## rhombohedral Se1 Sn4 Te4 Zn1 in R3m
HSE06 results
calculated band gap: 0.0 eV

## triclinic ordered Cd<sub>0.375</sub>Hg<sub>0.625</sub>O in P1
evGW0@PBEsol results
calculated smallest direct gap: 1.403 eV